DFT results

According to r²SCAN+rVV10, Pm-3n Nb3Te(110) on Fd-3m MgSc2S4(110) has a minimum atom–atom distance between film and substrate of 2.37 Å and an interface dipole Δ of -0.40 eV.